monoclinic Ce<sub>2</sub>P<sub>3</sub>N<sub>7</sub> (C2/c, No. 15) | DFT-r2SCAN | number of electrons in occupied 5d states per Ce atom 1.3 | centroid of the occupied Ce 5d PDOS (E<sub>VBM</sub> = 0) -4.85 eV | number of electrons in occupied 4f states per Ce atom 1.2 | centroid of the occupied Ce 4f PDOS (E<sub>VBM</sub> = 0) -0.47 eV | number of electrons in occupied 3p states per P atom 1.3 | centroid of the occupied P 3p PDOS (E<sub>VBM</sub> = 0) -8.07 eV
monoclinic AgBSe<sub>2</sub> (P2<sub>1</sub>, No. 4) | r²SCAN+rVV10 | shear modulus 14.6 GPa | Young modulus 37.0 GPa | ν 0.27 | crystal density 5.37 g/cm³ | bulk modulus of elasticity 19.6 GPa | A<sub>U</sub> 3.3
cubic TaRhGe (F-43m, No. 216) | DFT-r2SCAN | bulk elastic modulus 200 GPa
monoclinic Pb<sub>2</sub>HgO<sub>2</sub>IBr (Cm, No. 8) | DFT-HSE06 | computed E<sub>g</sub> 2.83 eV
trigonal SnGe<sub>2</sub>Se<sub>3</sub> (P3m1, No. 156) | DFT-HSE06 | computed minimum direct band gap 0.48 eV | computed band gap with SOC 0.40 eV | computed smallest same-k valence-to-conduction gap with SOC 0.46 eV
monoclinic Fe<sub>3</sub>TeO<sub>8</sub> (P2, No. 3) | r²SCAN+U shifted to the HSE06 gap | n(589 nm) at 7° from c 1.73 | refractive index n<sub>b</sub> at 589 nm 2.21 | refractive index at 589 nm for light polarized almost perpendicular to the bc plane 2.60
tetragonal NaMgAlH<sub>6</sub> (P4<sub>2</sub>nm, No. 102) | r²SCAN shifted to the HSE06 gap | absorption threshold for vertical transitions at α = 1 μm⁻¹ 4.57 eV | computed E<sub>onset</sub> − E<sub>g</sub> 0.70 eV | absorption threshold for vertical transitions at α = 10 μm⁻¹ 5.27 eV | direct optical absorption coefficient α at λ = 589 nm 0.00 per μm | photovoltaic efficiency limit of a 0.5 μm film from direct optical transitions 0.0 %
CeAg₃Cl₇ (Cm, monoclinic) | r²SCAN+rVV10 | average partial charge on silver by Bader partitioning 0.65 e | average partial charge on cerium by Bader partitioning 2.21 e | average partial charge on chlorine by Bader partitioning -0.59 e
monoclinic Sc<sub>2</sub>ZnGa<sub>2</sub> (C2/m, No. 12) | DFT-r2SCAN | nearest-neighbour bond length d(Zn–Ga) 2.44 Å | nearest-neighbour bond length d(Sc–Ga) 2.84 Å
orthorhombic YMnAl (Imma, No. 74) | DFT-r2SCAN | Y 4d partial density of states at the Fermi level per eV per Y atom 0.90 | Mn 3d partial density of states at the Fermi level per eV per Mn atom 0.62 | Al 3p partial density of states at the Fermi level per eV per Al atom 0.39
tetragonal La<sub>6</sub>ZnIn (I4/mmm, No. 139) | DFT-r2SCAN | ρλ figure of merit along the worst transport axis 79.2 ×10⁻¹⁶ Ω m²
monoclinic Rh<sub>2</sub>Ga<sub>9</sub> (P2<sub>1</sub>/c, No. 14) | DFT-r2SCAN | ρλ figure of merit along the worst transport axis 39.5 ×10⁻¹⁶ Ω m²
rhombohedral RbGdTeSe (R3m, No. 160) | r²SCAN+rVV10 shifted to the HSE06 gap | computed E<sub>onset</sub> − E<sub>g</sub> 0.34 eV | absorption threshold for vertical transitions at α = 10 μm⁻¹ 2.87 eV | direct optical absorption coefficient α at λ = 589 nm 0.00 per μm | photovoltaic efficiency limit of a 0.5 μm film from direct optical transitions 12.3 %
orthorhombic Co<sub>2</sub>Ta<sub>11</sub>Se<sub>8</sub> (Pnnm, No. 58) | DFT-r2SCAN | ΔE<sub>f</sub> -0.63 eV/atom
tetragonal CuAuO<sub>2</sub> (I4<sub>1</sub>22, No. 98) | DFT-r2SCAN | absolute local spin moment on Cu including SOC 0.35 Bohr magnetons | absolute local spin moment on Au including SOC 0.17 Bohr magnetons | total spin moment (SOC included) 0.15 μB per formula unit
Ca6Zn2Al (Immm) | DFT-r2SCAN | Drude plasma energy ħΩ_p 2.27 eV | root-mean-square Fermi velocity 3.14 ×10⁵ m/s | ρλ 32.9 ×10⁻¹⁶ Ω m² | smallest principal plasma frequency 1.75 eV | maximum Drude plasma frequency 2.67 eV | resistivity–mean free path product along the best axis 25.4 ×10⁻¹⁶ Ω m²